DFT results

orthorhombic YCo2Al3 (Cmcm) / r²SCAN / E_form: -0.4 eV atom⁻¹
orthorhombic LaY2Ni (Pnma) / r²SCAN / nearest-neighbour bond length d(La–Ni): 2.63 Å / nearest-neighbour bond length d(Y–Ni): 2.80 Å